First-principles data

Compound  Space group  Case  Theory  Result
Bi₆TeO₁₂  R-3  -  HSE06  calculated smallest direct gap 3.716 eV
BeZnTe₂  Pm  Pm order with 58% unlike pairs  LDA  calculated band gap 1.9 eV